| crystal | space group | case | method | remark | heat of formation [eV/atom] | experimental value |
|---|---|---|---|---|---|---|
| Mg6S5Te | P3m1 | - | SevenNet-l3i5 (machine-learned potential) | - | -1.3 | - |
| ordered K₁.₅Na₁.₅Bi | P-6m2 | - | GGA-PBEsol | - | -0.4 | - |
| AlScGaInSe₆ | R3 | - | GGA-PBEsol | - | -0.8 | - |
| GaAu₂ | I4/mmm | - | r²SCAN | - | -0.1 | - |
| Fe₄NaKAs₄ | Cmmm | spins ferromagnetic | GGA-PBE | - | -0.3 | - |
| ordered W₀.₂₅Mo₀.₇₅Te₂ | P-6m2 | - | rVV10+SOC | doubtful: it includes the strain energy of another functional's geometry | -0.1 | - |
| Co₆ZrSi₆ | P6/mmm | - | MACE-MPA-0 (machine-learned potential) | - | -0.6 | - |
| Pb₃CGe₂ | I-4m2 | - | vdW-DF-cx | - | 0.8 | - |
| ordered ZnS₀.₅Se₀.₅ | I-42m | - | MACE-MPA-0+D3(BJ) (machine-learned potential) | - | -0.8 | - |
| VInP₂Cl₂ | P-6m2 | - | MACE-MPA-0 (machine-learned potential) | doubtful: it includes the strain energy of another functional's geometry | -0.4 | - |
| LiCNi3 | Pm-3m | - | MACE-MPA-0 (machine-learned potential) | - | -0.1 | - |
| GeSb₂Se₄ | I-4m2 | - | DFT-LDA | doubtful: it includes the strain energy of another functional's geometry | -0.1 | - |
| Na9Sn4 | Cmcm | - | PET-OMat-S (machine-learned potential) | - | -0.2 | - |
| tetragonal LaOBiS₂ | - | - | GGA-PBE | doubtful: it includes the strain energy of another functional's geometry | -1.7 | - |
| Ta₂Zr | Fd-3m | - | PET-OMat-S (machine-learned potential) | - | 0.1 | - |
| CuBiSeTe | R3m | - | GGA-PBEsol | - | 0.0 | - |
| SiS2 | P42/mnm | - | GGA-PBEsol | - | -0.4 | SiS2 (Ibam): formation enthalpy = -250.6 kJ/mol, or -0.8658 eV/atom (298 K) |
| ordered Sn₀.₂₅Si₀.₇₅O₂ | Cmmm | - | GGA-PBEsol | - | -2.4 | - |
| TaKS₃ | R3m | - | r²SCAN | - | -1.2 | - |
| Ga₄YN₅ | R-3m | - | GGA-PBE | doubtful: it includes the strain energy of another functional's geometry | -0.2 | - |
| ordered MgS₀.₈Te₀.₂ | R-3m | - | GGA-PBEsol | - | -1.3 | - |
| VBiSe₄ | Cmcm | - | DFT-LDA | - | -0.2 | - |
| pyrochlore Pb2Ta2O7 | Fd-3m | - | GGA-PBEsol | - | -2.3 | - |
| AlVCSi | R3m | - | PET-OMat-S (machine-learned potential) | - | -0.2 | - |